Computed values

NbS2, sheet / PBE+D3(BJ) / density of states within about 0.2 eV of the Fermi level 0.859 states/eV per atom
NbMoCSi (space group P3m1) / GGA-PBEsol / density of states within about 0.4 eV of the Fermi level 0.606 states/eV per atom
indium sulfide InS, 2D sheet, bilayer, parallel stacking, S over S / PBE+D3(BJ) / electron affinity 4.63 eV
Zr2CoP (space group P21/m) / GGA-PBE / density of states within about 0.4 eV of the Fermi level 0.846 states/eV per atom
monoclinic ordered GeS<sub>0.5</sub>Te<sub>0.5</sub> (space group Cm, monoclinic) / GGA-PBEsol / energy of formation -0.18 eV/atom
Mn2Fe2CoNi (space group P4mm), 2 + 2 superlattice / GGA-PBEsol / volume 11.2 Å³/atom
orthorhombic Hf<sub>2</sub>PtAl intermetallic (space group Pmmm, orthorhombic) / MACE-MPA-0 (machine-learned potential) / elastic Debye temperature 246.0 K
monoclinic CoPdPtNi<sub>2</sub> intermetallic (space group Pm, monoclinic), superlattice period 1 + 1 / PET-OMat-S (machine-learned potential) / bulk modulus 195 GPa
orthorhombic ordered RbLiSe<sub>0.5</sub>S<sub>0.5</sub> (space group Pmm2, orthorhombic), superlattice period 3 + 3 / GGA-PBEsol / theoretical band gap 2.54 eV
orthorhombic MnNi<sub>6</sub>Co intermetallic (space group Amm2, orthorhombic) / DFT-LDA / net moment 0.96 μB/atom
monoclinic Nb<sub>2</sub>PSbS<sub>2</sub> (space group Cm, monoclinic) / revPBE (remark: doubtful: the average over energy may be far from the value at the Fermi level itself, and can even change the other way) / density of states within about 0.4 eV of the Fermi level 0.399 states/eV per atom
MnAs (space group Pnma) / PET-OMat-S (machine-learned potential) / volume 14.1 Å³/atom
orthorhombic ordered Ba<sub>0.5</sub>Sr<sub>0.5</sub>ZrO<sub>3</sub> (space group Pmma, orthorhombic), superlattice period 2 + 2 / rigid-ion Morse (force field) / bulk modulus 181 GPa
Mg3In3SiGe (space group Pm), 1 + 1 superlattice / GGA-PBE / density of states within about 0.4 eV of the Fermi level 0.368 states/eV per atom
rhombohedral ordered Ba<sub>0.5</sub>Sr<sub>0.5</sub>CaNCl (space group R3m, rhombohedral), superlattice period 1 + 1 / PET-MAD-S 1.6+D3(BJ) (machine-learned potential) / energy of formation -1.80 eV/atom
LiLaCdSbAs (space group Pmmm), 1 + 1 superlattice / PET-OMAD-S (machine-learned potential) / shear modulus (Hill average) 22.23 GPa / Young's modulus (Hill average) 58.35 GPa / Poisson's ratio (Hill average) 0.312 / longitudinal speed of sound in a polycrystal 3.547 km/s / transverse speed of sound in a polycrystal 1.853 km/s / elastic Debye temperature 216.0 K
MoTe2, sheet, two layers, turned 180°, Te over a hollow / DFT-LDA / binding energy of the two layers 0.154 J/m²
rhombohedral PdBrCl (space group R3m, rhombohedral), superlattice period 1 + 1 / LDA (VWN) (remark: doubtful) / density of states within about 0.4 eV of the Fermi level 1.403 states/eV per atom
tungsten selenide WSe<sub>2</sub>, 2D sheet, parallel-stacked bilayer with Se in the hollow position / rev-vdW-DF2 / ionization energy 5.21 eV
LaYO3 (space group P3m1) / GGA-PBEsol (remark: doubtful: it includes the strain energy of another functional's geometry) / energy of formation -3.62 eV/atom
bismuth telluride Bi<sub>2</sub>Te<sub>3</sub>, 2D sheet, untwisted bilayer, Te over a subsurface Te site of the other layer / HSE06 hybrid DFT / theoretical band gap 0.87 eV
trigonal CoPdNi intermetallic (space group P3m1, trigonal) / PW91 (remark: doubtful: it includes the strain energy of another functional's geometry) / energy of formation 0.10 eV/atom
trigonal iron zinc antimonide FeZnSb<sub>2</sub> (space group P-3m1, trigonal) / PET-OMat-S (machine-learned potential) / volume 19.6 Å³/atom
triclinic CuCoAs<sub>2</sub>P<sub>2</sub> (space group P-1, triclinic), superlattice period 2 + 2 / GGA-PBE / mean distance from P to its 4 nearest neighbours 2.279 Å
trigonal HgTlPt<sub>2</sub>Mg<sub>2</sub>Si<sub>2</sub> (space group P3m1, trigonal), superlattice period 1 + 1 / PET-OMAD-S (machine-learned potential) / energy of formation -0.38 eV/atom
HfSTe, 2D sheet / rSCAN / density of states within about 0.2 eV of the Fermi level 0.144 states/eV per atom
tetragonal ordered Sc<sub>0.5</sub>Ga<sub>0.5</sub>N (space group P4/mmm, tetragonal) / GGA-PBEsol / volume 10.5 Å³/atom
trigonal ordered Sn<sub>0.5</sub>Ge<sub>0.5</sub>SSe<sub>0.75</sub>Te<sub>0.25</sub> (space group P3m1, trigonal), superlattice period 2 + 2 / PBE+D3(BJ) / volume 22.7 Å³/atom
hexagonal niobium tungsten sulfide NbWS<sub>4</sub> (space group P-6m2, hexagonal) / PBE+D3(BJ) / density 6.229 g/cm³ / mean distance to the nearest neighbour 2.435 Å / lattice constant a 3.225 Å / lattice constant c 11.99 Å / mean distance from S to its 3 nearest neighbours 2.435 Å
InGaSeTe, sheet, two layers, turned 180°, Se over Te / r2SCAN+D3(BJ) / theoretical smallest direct gap 0.479 eV
lead bismuth telluride PbBi<sub>2</sub>Te<sub>4</sub>, 2D sheet, bilayer, 0° twist, Te atop Bi / DFT-LDA / ionization energy 5.35 eV
hexagonal ordered Nb<sub>2</sub>Al<sub>0.5</sub>Ga<sub>0.5</sub>C (space group P-6m2, hexagonal), superlattice period 1 + 1 / SCAN / density of states within about 0.4 eV of the Fermi level 0.380 states/eV per atom